Simulation summary

We ran hybrid DFT (HSE06) on BiIn4P3 [Imma, #74] (remark: doubtful: it includes the strain energy of another functional's geometry) and found that its energy of mixing from InBi and InP in the P42/mnm structure is 65.15 meV/atom.